Computed values

PET-OMat-S (machine-learned potential) predicts that a neutral Se vacancy (next to 1 Cu and 3 Mn) in CuMn4GaSe8 [I-4m2] (28-atom cell, from the pure elements) has a formation enthalpy of 1.6 eV.